[HSEsol] YNiAl3(001) surface [No. 62], film 10.6 angstroms in thickness: calculated band gap E_g = 0.00 eV
[HSE06] ordered CoAl0.5Ga1.5 [No. 224]: calculated band gap E_g = 0.00 eV
[PBEsol] Ba2P(001) surface [No. 227], film 13.1 angstroms in thickness: calculated band gap E_g = 0.00 eV
[HSE06] Ti2WRh [P4/mmm]: calculated band gap E_g = 0.00 eV
[SG4] HfNbCoSi2 [No. 12]: calculated band gap E_g = 0.00 eV
[HSE06] K2CdGeSe4, (100)-cut slab, ca. 8 Å thick, in the ordered crystal's own setting: calculated band gap E_g = 2.47 eV
[HSE06] ordered Sc0.75In0.25N(010) surface [No. 59], film 11.3 angstroms in thickness: calculated band gap E_g = 1.74 eV
[r2SCAN+SOC] Sc4ZrRh5 [No. 123]: calculated band gap E_g = 0.00 eV
[r2SCAN+SOC] orthorhombic-I HfO2(010) surface, film 15.0 angstroms in thickness: calculated band gap E_g = 4.33 eV; vs experiment: bulk HfO2 (amorphous): band gap 5.7 eV (electron energy loss spectroscopy)
[HSE06] Hf2FeCu(110) surface [No. 225], film 4.5 angstroms in thickness: calculated band gap E_g = 0.00 eV
[HSE06] B3InSb3As [No. 25]: calculated band gap E_g = 0.00 eV
[BEEF-vdW] MgSn2As2, (11-20)-cut slab, ca. 8 Å thick, in the ordered crystal's own setting: calculated band gap E_g = 0.00 eV
[HSE06] Pb4AsI5 [No. 12]: calculated band gap E_g = 1.26 eV
[LDA] CuGe(10-10) surface [No. 194], film 13.1 angstroms in thickness: calculated band gap E_g = 0.00 eV
[LDA] Ti4VPd3 [P4/mmm]: calculated band gap E_g = 0.00 eV
[TPSSh] Pb3SSe2 [No. 12]: calculated band gap E_g = 0.81 eV
[r2SCAN] CoPt2Ni2Si4(11-20) surface [No. 156], film 7.8 angstroms in thickness: calculated band gap E_g = 0.00 eV
[HSE06] Rb4NiO4(010) surface [No. 12], film 12.7 angstroms in thickness: calculated band gap E_g = 0.78 eV
[evGW@r2SCAN] Sc3Ga4AlAs8 [No. 6]: calculated band gap E_g = 1.63 eV
[HSE06+D3] ScBi2SbTe6 [Pm], sheet, 1 layer: calculated band gap E_g = 1.33 eV
[HSE06] Al2Se2Te [Immm] (remark: doubtful): calculated band gap E_g = 0.58 eV
[PBEsol+DMFT] Co3Si(100) surface [No. 139], film 5.3 angstroms in thickness: calculated band gap E_g = 0.00 eV; vs experiment: bulk Co3Si (phase not stated): band gap 0 eV (metallic, no gap)
[EV93] Y4AgAl3(110) surface [No. 123], film 7.5 angstroms in thickness: calculated band gap E_g = 0.00 eV
[PBEsol+DMFT] MoO2(110) surface [No. 225], film 8.7 angstroms in thickness: calculated band gap E_g = 1.20 eV
[HISS] Fe8Si(101) surface [No. 139], film 6.2 angstroms in thickness: calculated band gap E_g = 0.00 eV
[HSE06] Ga3Al2P2Sb3(11-20) surface [No. 160], film 4.1 angstroms in thickness: calculated band gap E_g = 2.20 eV
[PBEsol] NiAs-type CoS [No. 194]: calculated band gap E_g = 0.00 eV
[HSE06] Cu2Ni3Sn2(010) surface [No. 8], film 9.7 angstroms in thickness: calculated band gap E_g = 0.00 eV
[HISS] Ag4Zn3(100) surface [No. 139], film 6.1 angstroms in thickness: calculated band gap E_g = 0.00 eV
[HSE06] IrB(010) surface [No. 62], film 3.8 angstroms in thickness: calculated band gap E_g = 0.00 eV
[LDA] LaIrRhSnP [P4/nmm], (100) surface, 4.1 Å film: calculated band gap E_g = 0.00 eV
[HSE06] NiAl2(100) surface [No. 139], film 6.0 angstroms in thickness: calculated band gap E_g = 0.00 eV